First-principles data

According to r2SCAN meta-GGA, a Ga atom (bonded to 5 O; 3.28 Å from the defect) at an O vacancy holding two H (charge 0; as two H on metals; the missing O was bonded to 2 In and 1 Ga; nearest metals In at 2.0 Å, Ga at 2.0 Å, In at 2.9 Å, Ga at 3.6 Å and Ga at 3.9 Å) in a-InGaZnO4 (remark: not checked against measurements; a learned potential made the glass; includes a lasting rearrangement of the glass; with the core hole its sign may differ) has a Ga 1s binding energy shift in the initial-state approximation, relative to the Ga mean in the pristine film of -0.03 eV and a defect-induced initial-state shift in the Ga 1s binding energy of the same atom of -0.07 eV.